DFT results

Task: estimate the PBEsol result for a (001)-oriented slab of Ba4PtP (~10 Å thick, indexed on the ordered crystal's axes, outermost Pt replaced by Pd).
Answer: nearest-neighbor distance averaged over all atoms 3.054 angstrom, vertical height h between the lowest and highest atoms 6.775 angstrom and distance from a substituted site to the nearest host atom in the film 3.026 angstrom

Task: estimate the r²SCAN result for a CaCu2Zn2(100) slab (space group I4/mmm) (6.2 Å thin film).
Answer: E_surf 1.01 J/m²

Q: What does HSE06 give for the (100) surface of CsRbOsO4 (space group I-4) (16.6 Å film)?
A: The E_surf is 0.15 J/m².

Task: estimate the r²SCAN result for Nb3Mo3AgAl (space group R3).
Answer: a-axis lattice constant 7.217 angstrom and unit-cell edge length c 8.792 angstrom

Task: estimate the BLYP result for an In2AlAs3(100) slab (space group C2) (6.3 Å thin film).
Answer: ionization potential (IP) 4.75 eV

Q: What does r²SCAN give for Pb replacing Sr (Pb_Sr) in BaSrAg2Te2F2 (space group P4mm) (1/4 substitution)?
A: The a-axis lattice constant is 4.443 angstrom, the unit-cell edge length c is 9.799 angstrom, the mean dopant-site bond length (CN = 4) is 3.031 angstrom and the change in cell volume per atom is 1.037 %.

Task: estimate the r2SCAN+rVV10 result for a HfCoSi(010) slab (space group Pnma) (3.8 Å thin film).
Answer: workfunction 4.29 eV

Q: What does LDA give for Bi replacing Sc (Bi_Sc) (15-fold site) in Sc5Si3 (space group P63/mcm) (1/20 substitution)?
A: The average DOS within approximately ±0.4 eV of the Fermi level is 0.709 states/eV per atom.

Q: What does r²SCAN give for an Al3B2As5(100) slab (space group I-4m2) (7.4 Å thin film)?
A: The nearest-neighbor distance averaged over all atoms is 2.241 angstrom, the slab thickness d between the centres of the outermost atoms is 6.792 angstrom and the shortest interatomic distance is 2.011 angstrom.

Q: What does r²SCAN give for the (100) surface of CsCdAs (space group P4/nmm) (9.2 Å film)?
A: The ionization potential (IP) is 2.90 eV.

Task: estimate the MGGAC result for Lu4Ru7Ge6 (space group Im-3m).
Answer: average DOS within approximately ±0.4 eV of the Fermi level 0.679 states/eV per atom

Task: estimate the HSE06 result for a Mn4FeNi5(100) slab (space group C2/m) (11.5 Å thin film).
Answer: workfunction 3.79 eV